r²SCAN predicts that YMg₂Pd₄Zn (space group R3̄m) has an elastic constant (C11) of 154 GPa, an elastic constant (C12) of 92.7 GPa, an elastic constant (C13) of 76.8 GPa, an elastic constant (C33) of 121 GPa, an elastic constant (C44) of 16.2 GPa and an elastic constant (C14) of -17.4 GPa.

r²SCAN+rVV10 gives CsUZrTe5 (space group Pmma) an elastic constant (C11) of 70.9 GPa, an elastic constant (C12) of 11.7 GPa, an elastic constant (C13) of 15.3 GPa, an elastic constant (C22) of 34.5 GPa, an elastic constant (C23) of 11.9 GPa and an elastic constant (C33) of 48.9 GPa.

r²SCAN gives Nb₅Au₂ (space group I4/mmm) an elastic constant (C11) of 240 GPa, an elastic constant (C12) of 163 GPa, an elastic constant (C13) of 140 GPa, an elastic constant (C33) of 270 GPa, an elastic constant (C44) of 18.5 GPa and an elastic constant (C66) of 63.8 GPa.

r²SCAN predicts that Co₃Te₂Se₂ (space group C2/m) has an elastic constant (C46) of -6.9 GPa.

r²SCAN gives V₄W₃Cr₂ (space group C2/m) an elastic constant (C44) of 118 GPa, an elastic constant (C55) of 51.7 GPa, an elastic constant (C66) of 60.3 GPa, an elastic constant (C15) of -8.5 GPa, an elastic constant (C25) of 8.2 GPa and an elastic constant (C35) of -13.4 GPa.

r²SCAN+rVV10 predicts that C₁₂H₁₆Br₂CuN₄O₂ (space group P1̄) has an elastic constant (C45) of 0.6 GPa, an elastic constant (C46) of 2.1 GPa and an elastic constant (C56) of -0.5 GPa.

r²SCAN gives Nb₂Co₃Pt₄ (space group C2/m) an elastic constant (C44) of 161 GPa, an elastic constant (C55) of 95.8 GPa, an elastic constant (C66) of 119 GPa, an elastic constant (C15) of 30.1 GPa, an elastic constant (C25) of 20.2 GPa and an elastic constant (C35) of -55.6 GPa.

r²SCAN gives La₂Ni₂In (space group Pbam) an elastic constant (C11) of 85.5 GPa, an elastic constant (C12) of 51.2 GPa, an elastic constant (C13) of 49.7 GPa, an elastic constant (C22) of 94.3 GPa, an elastic constant (C23) of 58.7 GPa and an elastic constant (C33) of 92.5 GPa.

r²SCAN gives ZnAl₂S₄ (space group I4̄2m) an elastic constant (C11) of 80.8 GPa, an elastic constant (C12) of 51.4 GPa, an elastic constant (C13) of 35.2 GPa, an elastic constant (C33) of 76.5 GPa, an elastic constant (C44) of 39.0 GPa and an elastic constant (C66) of 57.4 GPa.

r²SCAN+rVV10 gives PtAsTe₄ (space group C2/m) an elastic constant (C44) of 41.9 GPa, an elastic constant (C55) of 26.5 GPa, an elastic constant (C66) of 12.6 GPa, an elastic constant (C15) of -23.1 GPa, an elastic constant (C25) of 14.0 GPa and an elastic constant (C35) of -3.8 GPa.

r²SCAN predicts that Rb₂SiP₄O₁₃ (space group P1̄) has an elastic constant (C45) of -2.6 GPa, an elastic constant (C46) of -1.9 GPa and an elastic constant (C56) of 8.3 GPa.

r²SCAN gives Sc₄Se₃S₂ (space group C2/m) an elastic constant (C44) of 43.1 GPa, an elastic constant (C55) of 39.4 GPa, an elastic constant (C66) of 59.4 GPa, an elastic constant (C15) of 0.4 GPa, an elastic constant (C25) of -7.1 GPa and an elastic constant (C35) of 17.6 GPa.

r²SCAN gives Y₂Ir₃Zn (space group R3̄m) an elastic constant (C11) of 283 GPa, an elastic constant (C12) of 123 GPa, an elastic constant (C13) of 115 GPa, an elastic constant (C33) of 284 GPa, an elastic constant (C44) of 44.4 GPa and an elastic constant (C14) of 12.1 GPa.

r²SCAN+rVV10 gives C₁₈H₂₀O₈P₂Pb (space group C2) an elastic constant (C11) of 39.5 GPa, an elastic constant (C12) of 5.4 GPa, an elastic constant (C13) of 10.7 GPa, an elastic constant (C22) of 86.1 GPa, an elastic constant (C23) of 11.4 GPa and an elastic constant (C33) of 26.5 GPa.

r²SCAN+rVV10 gives AgC₂S₂O₆F₆ (space group P1̄) an elastic constant (C44) of 9.1 GPa, an elastic constant (C55) of 3.2 GPa, an elastic constant (C66) of 7.9 GPa, an elastic constant (C14) of -0.8 GPa, an elastic constant (C15) of 0.8 GPa and an elastic constant (C16) of 1.0 GPa.

r²SCAN predicts that BaSr₂Pt (space group Cc) has an elastic constant (C11) of 29.9 GPa, an elastic constant (C12) of 8.9 GPa, an elastic constant (C13) of 11.9 GPa, an elastic constant (C22) of 28.5 GPa, an elastic constant (C23) of 12.5 GPa and an elastic constant (C33) of 39.8 GPa.